Computed values

SiO2(101) (α-cristobalite, 4.9 single silanols/nm²), reaction Si-O-H* + SiCl4 → Si-O-SiCl3* + HCl (next cycle's ligand exchange; following O-H* + SiCl4 → O-SiCl3* + HCl and then O-SiCl3* + H2O → O-SiCl2(OH)* + HCl and then O-SiCl2(OH)* + H2O → O-SiCl(OH)2* + HCl and then O-SiCl(OH)2* + H2O → O-Si(OH)3* + HCl; the grafted Si is bonded to one O of the surface), 1.63 nm² cell
functional: rev-vdW-DF2//r2SCAN+rVV10
remark: r2SCAN+rVV10 missed its lab check on barriers; a higher saddle may lie on the way
activation energy from the adsorbed state: 0.79 eV
relative energy of the TS (separated reactants = 0): 0.38 eV
reverse barrier from the adsorbed products: 0.89 eV
overall energy barrier including desorption (largest rise from any state to a subsequent one): 0.79 eV